crystal & symmetry & case & theory & remark & result & expt. \\
\hline
beta-Si₃N₄ (0001) surface & - & 7.3 Å film & vdW-DF-C09 & doubtful: it includes the strain energy of another functional's geometry & surface energy per unit area 3.2 J/m² & Si3N4 (phase not stated): mean surface energy = 1.8 J/m² (powder, clean, not oxidised) \\
trigonal GaAlNAs (11-20) surface & P3m1 & 10.6 Å film & PBEsol+D3(BJ) & - & electron affinity (EA) 4.2 eV & - \\
orthorhombic WTe₂ & - & - & rev-vdW-DF2 & - & N(E) within ~0.4 eV of EF 0.289 states/eV per atom & - \\
tetragonal InSb & P4/mmm & - & PBE & doubtful: the cell and its end members may not have kept one structure & ΔH_mix from the I4/mmm end members In and Sb -27.74 meV per atom & - \\
tetragonal Ba₂S₃ (110) surface & I4₁md & 8.3 Å film & rSCAN & - & electron affinity (EA) 2.2 eV & - \\
Mo₄Se₃STe₄ & - & two-dimensional crystal & LDA & - & average electron effective mass 2.02 m_e & - \\
B1 CaSe & - & - & PBE & - & formation energy per atom -2.0 eV/atom & formation enthalpy = -88 kcal/mol (298 K) \\
rhombohedral MoS₂ & - & two-dimensional crystal, 2 layers & rev-vdW-DF2 & - & harmonic average of the effective mass of holes over crystal directions 0.991 m_e & - \\